Computed values

crystal  symmetry  functional  absorption threshold for vertical transitions at α = 1 μm⁻¹ [eV]  calculated excess of the optical onset over the energy gap [eV]  absorption threshold for vertical transitions at α = 10 μm⁻¹ [eV]  direct absorption coefficient at 589 nm [per μm]  ideal solar cell efficiency η (thickness L = 0.5 μm, direct absorption) [%]
KYSiS4  P21  r²SCAN shifted to the HSE06 gap  4.12  0.25  4.53  0.00  0.0